First-principles data

With PBEsol on HSE06 geometries, we obtain for N on O's site next to a vacancy of Al in alpha-Al2O3 (R-3c) (charge -3, spin 1/2, about C1 symmetry, nucleus: N with 3 Al at 1.82 to 1.89 Å, part of the defect and with the most spin) an isotropic hyperfine parameter A_iso of ¹⁴N of 18.5 MHz, a ¹⁴N anisotropic hyperfine constant b (A∥ = a + 2b) of 37.6 MHz, an e²Qq/h (¹⁴N) of 5.86 MHz and a spin density integrated over the atom's Voronoi cell of 0.822 electrons.

With HSE06 hybrid DFT, we obtain for P on Te's site in 2H-MoTe2 (P63/mmc) (with the pure elements as reservoirs) (remark: not checked against measurements) a midgap formation energy of 0.45 eV, a favoured charge state with the Fermi energy at the middle of the band gap of -1 e, an E_f(q = 0, EF = E_VBM) of 0.62 eV and an E_f(q = -1, EF = E_VBM) of 1.06 eV.

Calculations on a suspended (110)-oriented film, 0.81 nm in thickness, of nickel monoaluminide (#221) (thickness of 4 atomic planes) with r2SCAN meta-GGA (remark: not checked against measurements) yield an energy per atom relative to the bulk crystal at 0 K of 0.322 eV per atom and a (E − E_bulk)/A at 0 K (A the nominal surface area) of 1.78 J/m^2.

With PBEsol ΔSCF on r2SCAN+rVV10 geometries, we obtain for a C atom (in C6H10; bonded to 3 H and C; one of 2 alike) of reacted 3-hexyne (turned into C7H13 (with CH3 from the slab, on Si)) on CH3-functionalized a-SiO2 with 4.1 Si-CH3 sites per nm² (surface concentration Γ = 0.69 nm⁻²) (remark: its lab check passed, but had no case like this; one small patch, and a learned potential made the glass; other products may be lower) a C 1s core-electron binding energy (CEBE) from the adsorbate-free substrate's vacuum level on a scale anchored to one measured line of 289.31 eV.

Calculations on Y-doped tetragonal (P42/nmc) ZrO2 with Y on 6.25% of cation sites and compensating vacancies on 1.56% of O sites (fully relaxed, single Zr30Y2O63 SQS) with HSE06 on r2SCAN+rVV10 geometries (remark: not checked against measurements) yield a theoretical band gap Eg (counting any defect levels) of 5.65 eV.

With r2SCAN-D4//ωB97X-D3(BJ), we obtain for the gas-phase dissociative ionization e⁻ + HfCpCl2 → HfCpCl + Cl⁺ + 2 e⁻ (remark: not checked against measurements; a ground state's spin is unsure) a thermochemical threshold at 0 K of 18.40 eV.

Calculations on N in place of O in the a-Ta2O5 stack between TiN(001) electrodes, with an added 5.2 O/nm² (distance to the outermost electrode plane 2.0 Å, interface 1, neighbours: 1 Ta, 1 Ti, sheet density 8.6×10¹³ cm⁻²) with HSE06 hybrid DFT (remark: one site in one model; not checked against measurements) yield a ΔEf at the gate-electrode Fermi level, N2 and O2 molecules as references of 3.69 eV.

Calculations on O at the Σ7 (321)[-111] symmetric tilt grain boundary in fcc Rh (interstitial, 3.7 solute atoms per nm²) with LAK + Landauer transport (remark: the same calculation in r2SCAN missed its lab check on pure metals' clean boundaries; the solute changed the boundary's structure; may not be converged) yield a change in specific resistance relative to the clean grain boundary of -0.047 fΩ m², an areal resistance of 0.448 fΩ m², an average reflection probability R of 51.0 % and a Landauer G/A of 1.139 ×10¹⁵ S/m².